Calculations on the reaction Ru(CO)3(tmm·H)* + H2 → Ru(CO)2(tmm·H)(H2)* + CO on amorphous Al2O3 with 7.2 OH per nm², carrying the product of O-H* + Ru(tmm)(CO)3 → O-Ru(CO)3(tmm·H)* (1.11 nm² cell, gas at 10 Pa) with transition-state theory on optB88-vdW//r²SCAN+rVV10 (remark: not checked against measurements; a higher saddle may lie on the way; a lower path may exist; one patch of a glass that a learned potential made; the ligand could probably leave far faster unaided; the precursor's own reaction is doubtful; the saddle covers only part of the step; the saddle may be that of another motion; the slab has a lower form; with estimated vibrations) yield a log10(r<sub>net</sub> / s⁻¹) per site at 150 °C, competing reactions neglected of -9.3, a log10(r<sub>net</sub> / s⁻¹) per site at 250 °C, competing reactions neglected of -6.4, a log10(r<sub>net</sub> / s⁻¹) per site at 350 °C, competing reactions neglected of -4.5 and a log10(r<sub>net</sub> / s⁻¹) per site at 450 °C, competing reactions neglected of -3.1.

With transition-state theory on optB88-vdW//r²SCAN+rVV10, we obtain for the reaction O-H* + HfCl4 → O-HfCl3* + HCl at a full inhibitor layer of tris(dimethylamino)(methyl)silane (bound by SiMe(NMe2)3 + H* → SiC5H15N2* + C2H7N; 1.4 per nm²) on a-SiO<sub>2</sub> (4.1 OH/nm²) (10 Pa gas pressure, 1.45 nm² cell) (remark: not checked against measurements; one patch of a glass that a learned potential made; the slab has a lower form; with estimated vibrations) a log10(r<sub>net</sub> / s⁻¹) per site at 150 °C, competing reactions neglected of 1.5, a log10(r<sub>net</sub> / s⁻¹) per site at 250 °C, competing reactions neglected of 1.3 and a log10(r<sub>net</sub> / s⁻¹) per site at 350 °C, competing reactions neglected of 1.2.

Calculations on the reaction HfCl4 → HfCl3* + Cl* at a full inhibitor layer of ethanol (bound by EtOH → C2H5O* + ½ H2; 5.7 per nm²) on bare Ru(0001) slab (10 Pa gas pressure, 1.57 nm² cell) with transition-state theory on rev-vdW-DF2//r²SCAN+rVV10 (remark: not checked against measurements; a higher saddle may lie on the way; from a constrained structure, not a true saddle; the inhibitors move aside, over an unknown barrier; the top may be a constrained point on the way into the layer; with estimated vibrations) yield a log10(r<sub>net</sub> / s⁻¹) per site at 150 °C, competing reactions neglected of -5.5, a log10(r<sub>net</sub> / s⁻¹) per site at 250 °C, competing reactions neglected of -4.6 and a log10(r<sub>net</sub> / s⁻¹) per site at 350 °C, competing reactions neglected of -3.9.

Calculations on the reaction O-H* + MoO2Cl2 → O-MoO2Cl* + HCl on (-111) facet of monoclinic HfO<sub>2</sub> bearing 2.3 terminal and 2.3 bridging hydroxyl (OH) groups per square nanometer (10 Pa gas pressure, 1.31 nm² cell) with transition-state theory on optB88-vdW//r²SCAN+rVV10 (remark: r2SCAN+rVV10 missed its lab check on sticking probabilities; a lower path may exist; with estimated vibrations) yield a log10(r<sub>net</sub> / s⁻¹) per site at 150 °C, competing reactions neglected of 4.3, a log10(r<sub>net</sub> / s⁻¹) per site at 250 °C, competing reactions neglected of 4.2, a log10(r<sub>net</sub> / s⁻¹) per site at 350 °C, competing reactions neglected of 4.2 and a log10(r<sub>net</sub> / s⁻¹) per site at 450 °C, competing reactions neglected of 4.1.

With transition-state theory on r²SCAN+rVV10, we obtain for the reaction N-H* + Ru(EtCp)(dmpd) → N-Ru(EtCp)* + Hdmpd (Ru(EtCp)(dmpd) = (2,4-dimethylpentadienyl)(ethylcyclopentadienyl)ruthenium) at a full inhibitor layer of acetylacetone (enol) (bound by Hacac + NH2* → C5H7O2* + NH3; 3.4 per nm²), less one molecule per cell, on amorphous Si<sub>3</sub>N<sub>4</sub> with surface densities of 4.3 NH<sub>2</sub> and 4.3 NH per nm² (10 Pa gas pressure, 1.16 nm² cell) (remark: not checked against measurements; a higher saddle may lie on the way; crowded by its periodic images; from a constrained structure, not a true saddle; its edge-sharing tetrahedra may be unusually reactive; one patch of a glass that a learned potential made; the constraint may raise the top; the separated products may be too high; the slab has a lower form; with estimated vibrations) a log10(r<sub>net</sub> / s⁻¹) per site at 150 °C, competing reactions neglected of -25.7, a log10(r<sub>net</sub> / s⁻¹) per site at 250 °C, competing reactions neglected of -21.0 and a log10(r<sub>net</sub> / s⁻¹) per site at 350 °C, competing reactions neglected of -17.7.

Calculations on the reaction Ru(EtCp)2 → Ru(EtCp)* + EtCp* (Ru(EtCp)2 = bis(ethylcyclopentadienyl)ruthenium) at a full inhibitor layer of trichloro(propyl)silane (bound by Si(nPr)Cl3 → SiC3H7Cl2* + Cl*; 2.0 per nm²), less one molecule per cell, on bare Cu(111) slab (10 Pa gas pressure, 1.48 nm² cell) with transition-state theory on rev-vdW-DF2//r²SCAN+rVV10 (remark: not checked against measurements; an unconfirmed saddle; the inhibitors move aside, over an unknown barrier; the product can fall back, so it assumes a further step that takes 1 s; with estimated vibrations) yield a log10(r<sub>net</sub> / s⁻¹) per site at 150 °C, competing reactions neglected of -10.8, a log10(r<sub>net</sub> / s⁻¹) per site at 250 °C, competing reactions neglected of -11.2 and a log10(r<sub>net</sub> / s⁻¹) per site at 350 °C, competing reactions neglected of -11.4.

With transition-state theory on r²SCAN+rVV10, we obtain for the reaction Mo(CO)6 → Mo(CO)5* + CO* at a full inhibitor layer of benzaldehyde (bound by benzaldehyde → C7H5O* + ½ H2; 2.0 per nm²), less one molecule per cell, on bare W(110) (1.48 nm² cell, gas at 10 Pa) (remark: not checked against measurements; from a constrained structure, not a true saddle; with estimated vibrations) a log10(r<sub>net</sub> / s⁻¹) per site at 150 °C, competing reactions neglected of 4.2, a log10(r<sub>net</sub> / s⁻¹) per site at 250 °C, competing reactions neglected of 4.2 and a log10(r<sub>net</sub> / s⁻¹) per site at 350 °C, competing reactions neglected of 4.1.

With transition-state theory on r²SCAN+rVV10, we obtain for the reaction EtSH → C2H5S* + H* (EtSH = ethanethiol) on bare Mo(110) slab (10 Pa gas pressure, 1.12 nm² cell) (remark: this method missed its lab check on sticking probabilities; an upper limit; no saddle was found) a log10(r<sub>net</sub> / s⁻¹) per site at 150 °C, competing reactions neglected of 4.5, a log10(r<sub>net</sub> / s⁻¹) per site at 250 °C, competing reactions neglected of 4.5, a log10(r<sub>net</sub> / s⁻¹) per site at 350 °C, competing reactions neglected of 4.4 and a log10(r<sub>net</sub> / s⁻¹) per site at 450 °C, competing reactions neglected of 4.4.

Calculations on the reaction O-H* + Hf(NMe2)4 → O-Hf(NMe2)3* + HNMe2 (Hf(NMe2)4 = tetrakis(dimethylamido)hafnium) on amorphous MoO3 with 4.1 OH per nm² (a model of molybdenum's native oxide) (1.46 nm² cell, gas at 10 Pa) with transition-state theory on r²SCAN+rVV10 (remark: this method missed its lab check on sticking probabilities; a structure isn't fully relaxed; an electron probably moves on adsorption; an upper limit; its electronic state is in doubt; no saddle was found; one patch of a glass that a learned potential made; the path was followed in a higher electronic state) yield a log10(r<sub>net</sub> / s⁻¹) per site at 150 °C, competing reactions neglected of 4.1, a log10(r<sub>net</sub> / s⁻¹) per site at 250 °C, competing reactions neglected of 4.1, a log10(r<sub>net</sub> / s⁻¹) per site at 350 °C, competing reactions neglected of 4.0 and a log10(r<sub>net</sub> / s⁻¹) per site at 450 °C, competing reactions neglected of 4.0.

Calculations on the reaction [C4H8O]H* + HfCl4 → [C4H8O]HfCl3* + HCl at a full inhibitor layer of butanal (bound by butanal + H* → C4H9O*; 3.0 per nm²), less one molecule per cell, on hydroxylated (-111) surface of monoclinic ZrO<sub>2</sub>, with 4.5 bridging OH groups per nm² (10 Pa gas pressure, 1.33 nm² cell) with transition-state theory on HSE06-D3(BJ)//r²SCAN+rVV10 (remark: not checked against measurements; an unconfirmed saddle; with estimated vibrations) yield a log10(r<sub>net</sub> / s⁻¹) per site at 150 °C, competing reactions neglected of -18.8, a log10(r<sub>net</sub> / s⁻¹) per site at 250 °C, competing reactions neglected of -12.7 and a log10(r<sub>net</sub> / s⁻¹) per site at 350 °C, competing reactions neglected of -8.6.

Calculations on the reaction Hf(OiPr)4 → Hf(OiPr)3* + OiPr* (with further changes of bonds; Hf(OiPr)4 = tetraisopropoxohafnium) on Cu2O(100) with 5.6 bridging OH per nm² (a model of copper's native oxide) (1.43 nm² cell, gas at 10 Pa) with transition-state theory on rev-vdW-DF2//r²SCAN+rVV10 (remark: this method missed its lab check on sticking probabilities; a lower path may exist; crowded by its periodic images; includes a rearrangement of the surface; other bonds change too; the product can fall back, so it assumes a further step that takes 1 s; with estimated vibrations) yield a log10(r<sub>net</sub> / s⁻¹) per site at 150 °C, competing reactions neglected of -2.5, a log10(r<sub>net</sub> / s⁻¹) per site at 250 °C, competing reactions neglected of -5.4, a log10(r<sub>net</sub> / s⁻¹) per site at 350 °C, competing reactions neglected of -7.4 and a log10(r<sub>net</sub> / s⁻¹) per site at 450 °C, competing reactions neglected of -8.8.

With transition-state theory on optB88-vdW//r²SCAN+rVV10, we obtain for the reaction O-H* + MoO2Cl2 → O-MoO2Cl* + HCl at a full inhibitor layer of aniline (bound by aniline + OH* → C6H6N* + H2O; 2.7 per nm²) on a-TiO<sub>2</sub> (4.1 OH/nm²) (10 Pa gas pressure, 1.46 nm² cell) (remark: not checked against measurements; one patch of a glass that a learned potential made; with estimated vibrations) a log10(r<sub>net</sub> / s⁻¹) per site at 250 °C, competing reactions neglected of 4.2, a log10(r<sub>net</sub> / s⁻¹) per site at 400 °C, competing reactions neglected of 4.2 and a log10(r<sub>net</sub> / s⁻¹) per site at 550 °C, competing reactions neglected of 4.1.